[HSE06-D3(BJ)//r²SCAN+rVV10] methylated amorphous SiO2 (a model of SiOCH), with 2.8 Si-CH3 and 1.4 OH per nm², 1,2-ethanedithiol adsorbed, 1.45 nm² cell (remark: not checked against measurements; one patch of a glass that a learned potential made; the slab may have a lower form): molecular adsorption energy (negative if bound) = -0.95 eV